Calculated properties

* α-cristobalite SiO2(101) with 4.9 single silanols per nm², band of the O-H stretch of hydrogen-bonded OH bonded to Ta (one mode per cell) at the reacting site after the step Ta-O-H* + HfCl4 → Ta-O-HfCl3* + HCl (earlier: TaCl5 binds at O-H and loses Cl as HCl, then H2O replaces the grafted group's Cl with OH, releasing HCl (four times)), 1.6 nm² cell: rev-vdW-DF2 (remark: such values missed their lab check in r2SCAN+rVV10; the product may have lower forms) harmonic vibrational wavenumber ν̃ 3297 1/cm
* Si(110), with one H on each top Si atom, ordered monolayer of the alkene C6H12 (Si-H* + R-CH=CH2 → Si-CH2CH2R*, R = butyl), 4.79 molecules per nm², 2 per cell: r2SCAN+rVV10 on rev-vdW-DF2 geometries (remark: not checked against measurements) average reaction energy per adsorbate (uncoated surface and gas as reference, negative = favourable) -1.72 eV
* amorphous In-Ga mixed oxide with a molar In-to-Ga ratio of 1:2, O atom (bonded to 1 In and 2 Ga; 2.84 Å from the defect) at an O vacancy holding one H (charge +1; as H on metal; the missing O was bonded to 1 In and 2 Ga; nearest metals Ga at 1.7 Å, In at 2.0 Å, Ga at 2.6 Å, Ga at 3.3 Å and In at 3.4 Å): HSE06 on r2SCAN geometries (remark: such values missed their lab check; a learned potential made the glass) ¹⁷O quadrupole coupling constant (C_Q) 5.58 MHz
* c-indium sesquioxide, point defect Mo_In, C2-symmetry In site, charge +2, N↑ − N↓ = 1, free carriers not scattering phonons, 1e20 cm⁻³ defects: PBEsol (partly with r2SCAN force constants) + T-matrix and Boltzmann transport (remark: the same calculation in r2SCAN missed its lab check on dopants that give free carriers; the defect's scattering is probably a little low; leaves out scattering by the defect's spin or reorientation; the force constants are rough; sensitive to a small gap between the defect's levels) average rate of phonon scattering by defects at 0.5 THz from bond-stiffness changes alone 0.038 ns⁻¹, average rate of phonon scattering by defects at 1 THz from bond-stiffness changes alone 0.60 ns⁻¹, average rate of phonon scattering by defects at 1.5 THz from bond-stiffness changes alone 3.1 ns⁻¹, average rate of phonon scattering by defects at 2 THz from bond-stiffness changes alone 12 ns⁻¹, average rate of phonon scattering by defects at 3 THz from bond-stiffness changes alone 75 ns⁻¹, average rate of phonon scattering by defects at 4 THz from bond-stiffness changes alone 76 ns⁻¹
* CH3C(CH)OH adsorbed on the Ir(100) surface: optB88-vdW//rev-vdW-DF2 (remark: the same calculation in rev-vdW-DF2 missed its lab check) formation energy E_f with respect to gaseous CH4, H2O and H2 1.88 eV
* reaction CHC* → CH* + C* on Al-terminated D023-ZrAl3(110): rev-vdW-DF2 (remark: this method missed its lab check; the saddle has no imaginary mode on a rigid slab) forward activation barrier from the adsorbed reactant 1.23 eV
* InGaZnO4 quenched into the amorphous state at 270 K ps⁻¹, O atom (of a hydroxyl; neighbours In at 2.10 Å (which has 5 O), Zn at 2.14 Å (4 O), Zn at 2.23 Å (4 O); H at 0.975 Å; 0.97 Å from the defect) at interstitial H (charge +1; as a hydroxyl; nearest metals Zn at 2.3 Å, Zn at 2.6 Å, In at 2.7 Å, Ga at 2.7 Å and Zn at 2.7 Å): DFT (r2SCAN) (remark: such values missed their lab check; a learned potential made the glass) ¹⁷O quadrupole coupling constant (C_Q) -5.93 MHz, ηQ 0.44
* Sn on Mo's site in amorphous Mo2C, mean over sites: PBEsol on r2SCAN geometries (remark: not checked against measurements; a learned potential made the glass; some hops differ from the host atom's; sites were chosen for an easy hop of the host's atom) Eb(solute–V_Mo), neighbouring pair, positive for attraction 0.51 eV
* InAlP2 (P-4m2) doped with tin to 6.8×10²⁰ cm⁻³ (6.25% of the aluminum sites), ordered alloy, periodically repeated neutral dopants, lattice constants fixed at the undoped r2SCAN values, no SOC: HSE06 on r2SCAN geometries (remark: not checked against measurements) ΔEV on doping (host-core aligned) -0.023 eV, spectral weight PKm(k) of the valence band edge state 99 %, tin character of the valence band edge 0.6 %, VB edge exchange splitting (minority spin minus majority spin) 0.018 eV, EC(doped) − EC(undoped) with the host cores aligned -0.031 eV, conduction-band-edge spectral weight after doping 99 %
* amorphous In-Ga mixed oxide with a molar In-to-Ga ratio of 3:1, O atom (bonded to 3 In and 1 Ga; 2.69 Å from the defect) at an O vacancy holding one H (charge -1; as H on metal; the missing O was bonded to 2 In and 2 Ga; nearest metals Ga at 1.8 Å, In at 2.3 Å, In at 2.6 Å, Ga at 3.4 Å and Ga at 3.5 Å): DFT (r2SCAN) (remark: such values missed their lab check; a learned potential made the glass; the structure isn't a minimum in HSE06; it may ionize in a larger cell; metals trap two of the electrons, and in HSE06 such forms are almost never as stable as charge +1; includes a lasting rearrangement of the glass) ¹⁷O quadrupole coupling constant (C_Q) -4.24 MHz, ηQ 0.33
* HfSiO4 in I41/amd, N on O's site next to Si on Hf's site, in its lowest form at each charge: hybrid DFT (HSE06) (remark: the supercell may bias an open shell's anisotropy; it may have changed its form; a charge isn't stable at this strain; not checked against measurements) defect level E(0/-1) − Ev, hydrostatic strain with ΔV/V₀ = +1.5% 2.430 eV, thermodynamic transition level ε(0/-1) relative to the valence band maximum under +2% biaxial strain in the (001) plane 2.322 eV
* HfO2 on Si(001), added N atom (bonded to 2 H at 1.01 to 1.02 Å and 1 Si at 1.73 Å; 0.7 Å into the amorphous HfO2 from the interface) at a Si dangling bond (backed by two Si and one O) with added NH2 (charge 0; 0.4 Å into the amorphous HfO2 from the interface) in a stack: HSE06 ΔSCF (remark: atoms' shifts narrowly missed their lab check; one small model of the interface) N 1s peak position in binding energy (zero at the Si VBM, one-point experimental calibration) 397.66 eV